Computed values

Ta3V in Cmmm, cell parameters taken from Ta3Nb / PBE / mean density of states in a window of roughly ±0.2 eV centred on EF 1.559 states/eV per atom / avg. Fermi velocity vF 3.627 10⁵ m/s